DFT results

formula	symmetry	case	method	E_strain [meV atom⁻¹]	avg. in-plane stress (+ = tension) [GPa]
Cd2SSe	P-4m2	+4.5% biaxial strain in the (001) plane	DFT (PBEsol)	13.35	1.796